DFT results

DFT (LDA) run on W3Zn2CdAl6 intermetallic (Fmmm) (remark: doubtful: it includes the strain energy of another functional's geometry) finished: energy of mixing from WZnAl2 and WCdAl2 in the I4/mmm structure = 12.61 meV/atom